First-principles data

## glassy InGaZnO4, O atom (bonded to 2 In, 1 Ga and 1 Zn; 3.75 Å from the defect) at an O vacancy (charge +2; the missing O was bonded to 1 In, 1 Ga and 1 Zn; nearest metals In at 2.1 Å, Ga at 2.3 Å, Zn at 2.4 Å, In at 3.0 Å and In at 3.4 Å)
DFT-r2SCAN results
remark: not checked against measurements; a learned potential made the glass; without the cell's charged background, about 0.2 eV higher per unit of positive charge; with the core hole its sign may differ
O 1s binding energy shift in the initial-state approximation, relative to the O mean in the pristine film: 0.58 eV
O 1s binding energy shift without final-state effects, relative to the same atom in the absence of the defect: 0.39 eV